Computed values

Calculations on an O vacancy near the interface of amorphous SiO2 on β-Ga2O3(-201) (3.0 Å into the amorphous SiO2 from interface 1, at a site bonded to 2 Si) with TASK (remark: one site in one model; not converged with the cell's size; the same calculation in HSE06 missed its lab check) yield a Fermi-level position of the +2/0 charge-state crossover above the β-Ga2O3 VBM of 2.33 eV.